Formula	Symmetry	Case	Functional	Remark	Result
BrCo2N	C2	-	r2SCAN+rVV10	-	formation energy per atom 0.01 eV/atom
FeMo2Ni3Si3	Pnma	-	DFT (r2SCAN)	-	maximum atomic magnetic moment μ_max 2.80 μB; μ_0M_s 0.32 T; absolute spin polarisation at the Fermi level 32 %; energy change from FM to the most stable non-FM ordering 4 meV per magnetic atom
CuK3Sb2	C2/c	-	hybrid DFT (HSE06)	-	calculated band gap Eg 1.05 eV
Ge2Mn2Y	I4/mmm	-	DFT (r2SCAN)	-	μ_0M_s 0.00 T; absolute spin polarisation at the Fermi level 0.00 %
H4LiPd2	Fd-3m	-	DFT (r2SCAN)	-	formation energy per atom -0.19 eV/atom
SSeZn2	I-42d	light: 405, lifetime: 1, gap: HSE06, bands: semilocal	AMSET (on r2SCAN's bands)	-	μn in the cell 359.6 cm²/(V s); μh in the photovoltaic cell 33.9 cm²/(V s)
MnNbS2	R3m	-	r2SCAN+rVV10	-	calculated band gap Eg 0.00 eV
BeO5Zr2	P2_1/c	-	DFT (r2SCAN)	-	bulk modulus B0 157 GPa
Cd5Cs4PdS8	C2	-	r2SCAN+rVV10	-	magnetic moment 0.00 μ_B/atom
Si6Sr (111)	Cmcm	-	DFT (r2SCAN)	-	electron work function 3.67 eV
AsCCr2	R-3m	-	DFT (r2SCAN)	-	maximum atomic magnetic moment μ_max 2.06 μB; μ_0M_s 0.00 T; absolute spin polarisation at the Fermi level 0.00 %; energy change from FM to the most stable non-FM ordering -125 meV per magnetic atom
AlLaMoNaO6	P4/nmm	-	hybrid DFT (HSE06)	-	magnetic moment 0.00 μ_B/atom
FeMgNiSe4Sn	Pmmn	-	r2SCAN+rVV10	-	formation energy per atom -0.58 eV/atom
CGaTa	P-3m1	-	DFT (r2SCAN)	-	volume 14.1 Å³/atom
Be3Co4IrRh4	P4/mmm	-	DFT (r2SCAN)	-	density ρ 10.51 g/cm^3; energy above the lowest-energy combination of other phases 24 meV/atom; electronic density of states at the Fermi level N(EF) 0.64 per eV per atom
N4Ti2Zr	C2/c	-	DFT (r2SCAN)	-	volume 11.6 Å³/atom
Cl5Fe3S2	Imm2	-	r2SCAN+U+rVV10	-	bulk modulus B0 20 GPa
Au2MnSn3	P6_3/mmc	-	DFT (r2SCAN)	-	volume 22.2 Å³/atom
Be6CrMn2Nb4	R-3m	-	DFT (r2SCAN)	-	magnetic moment 0.00 μ_B/atom
CsNa7S20	C2/c	-	hybrid DFT (HSE06)	-	formation energy per atom -0.56 eV/atom
Ti2S	P-62m	-	DFT (r2SCAN)	-	formation energy per atom -1.05 eV/atom
AlNTi	P3m1	-	DFT (r2SCAN)	-	density ρ 4.02 g/cm^3; energy above the lowest-energy combination of other phases 32 meV/atom; cohesion energy 5.73 eV/atom; electronic density of states at the Fermi level N(EF) 0.30 per eV per atom
K2Nb5O9	P4/mmm	-	DFT (r2SCAN)	-	bulk modulus B0 197 GPa
Fe3GaSn2	P6/mmm	-	DFT (r2SCAN)	-	bulk modulus B0 107 GPa
NaCr3Se5	Cmcm	(130) surface	DFT (r2SCAN)	-	specific surface energy 0.43 J/m2
Li8O13S3	Fm-3c	-	hybrid DFT (HSE06)	-	calculated band gap Eg 6.22 eV
Al4SiC4	P63mc	compare: mixture	BEEF-vdW against the same mixture relaxed again	-	BEEF-vdW decomposition energy ΔEd (compound minus competing-phase mixture) 142 meV/atom
CrTe2Ti2	I4/mmm	-	DFT (r2SCAN)	-	volume 22.4 Å³/atom
AsGeNb	P4/nmm	-	DFT (r2SCAN)	-	magnetic moment 0.00 μ_B/atom
LiO6OsSr3	C2	-	DFT (r2SCAN)	-	density ρ 5.40 g/cm^3; energy above the lowest-energy combination of other phases 172 meV/atom; cohesion energy 5.22 eV/atom
AlCrN4Zn3	P3m1	-	DFT (r2SCAN)	the magnetic order is undecided	magnetic moment 0.33 μ_B/atom
Ba2Ru2Sb4Zn	P4/nmm	-	DFT (r2SCAN)	-	volume 27.6 Å³/atom